When Cd₂Be₃Se₅ (I-4m2, #119) is calculated with HSE12s, the calculated band gap is 2.82 eV.
When Sr2ZnF6 (I4/mmm) is calculated with LDA, the volume is 12.5 Å³/atom.